Compound & Symmetry & Case & Functional & Remark & Result & experiment \\
\hline
lead iodide & Fd-3m & - & r2SCAN+rVV10 & - & density 5.94 g/cm³; energy above competing phases -729 meV/atom; cohesive energy 2.73 eV/atom & PbI2 (P-3m1): density 6.207 g/cm³ (specific gravity), cohesive energy 139.7 kcal/mol \\
Ni$_9$Zn$_2$Ga$_6$Al & R-3 & (11-26) surface & r2SCAN meta-GGA & on (11−26), nearest to Ni & barrier to splitting gaseous H2 in r2SCAN 0.09 eV & - \\
zinc metagermanate ilmenite & - & ion: Ni2+, site: Zn & NEVPT2 & - & energy of Ni²⁺'s ³T2 band 0.92 eV; energy of Ni²⁺'s ³T1(F) band 1.57 eV; energy of Ni²⁺'s ³T1(P) band 3.20 eV & - \\
ZnScAlO$_4$ & R3m & - & HSE06 hybrid DFT & - & calculated band gap 5.10 eV & - \\
K4Ti3S14 & C2/c & - & r2SCAN+rVV10 & - & volume 24.8 Å³/atom & - \\
Ni2As2O7 & P-3 & - & r2SCAN+rVV10 & - & bulk modulus 118 GPa & - \\
Ba$_4$Pb$_2$Ga$_3$Ta$_3$O$_{18}$ & Imm2 & - & r2SCAN meta-GGA & - & formation energy -2.71 eV/atom & - \\
LiTi$_{17}$Ta$_3$C$_{14}$O$_{10}$ & P-3m1 & - & r2SCAN meta-GGA & - & density 5.86 g/cm³; cohesive energy 7.07 eV/atom; states at Fermi level 0.274 per eV per atom & - \\